{"compound": "C17H17FO2", "space_group": "P-1", "method": "r²SCAN+rVV10", "B0 [GPa]": 13}